SCAN gives the (001) facet of Ta2Mo (Fmmm) (6.8 Å film) a N(E) within ~0.2 eV of E_F of 1.099 states/eV per atom. PBEsol+D3(BJ) gives a neutral bismuth vacancy defect in Na3Bi (sodium bismuthide) (Fm-3m) (32-atom cell, Bi-rich) (remark: doubtful: it includes the strain energy of another functional's geometry) a formation enthalpy of 2.43 eV. DFT-PBE gives the (11-20) facet of In2AlP2As (P3m1) (6.2 Å film) a theoretical E_gap of 0.72 eV. PET-MAD-S 1.6 (machine-learned potential) predicts that the (001) facet of FeSi-type AuBe (11.6 Å film) has a surface energy γ of 1.25 J m⁻². DFT-PBEsol gives the (100) facet of SrCaTi2O6 (I-42m) (8.1 Å film) an IP of 6.21 eV. DFT (LDA) predicts that the (11-20) surface of Nb2CN (P-3m1) (10.5 Å film) (remark: doubtful: it includes the strain energy of another functional's geometry) has a surface energy γ of 3.47 J m⁻². DFT (LDA) predicts that In4As2NSb (Pm) has a N(E) within ~0.4 eV of E_F of 0.132 states/eV per atom. DFT-r2SCAN gives Ni2B (dinickel boride) (I4/mcm) a N(E) within ~0.2 eV of E_F of 0.585 states/eV per atom. DFT (LDA) gives Zn substituting for Fe in FeCoSi4 (R-3m) (1 in 4) (remark: doubtful: it includes the strain energy of another functional's geometry) a substitutional energy of 1.42 eV. DFT (LDA) gives neutral interstitial germanium in Ge3C (P3m1) (32-atom cell) a N(E) within ~0.4 eV of E_F of 0.200 states/eV per atom. DFT-PBE predicts that substitutional scandium on the aluminum site (site 1 of 3) in GaAl2N3 (Pmmm) (1 in 16) has an a-axis lattice constant of 2.943 Å, a b-axis lattice constant of 4.162 Å, a length of lattice vector c of 8.837 Å, a mean distance between the dopant and its 6 nearest neighbours of 2.173 Å and a change in average atomic volume of 1.567 %. DFT-PBE predicts that the (11-20) facet of InBP2 (R3m) (3.6 Å film) has an IP of 5.47 eV.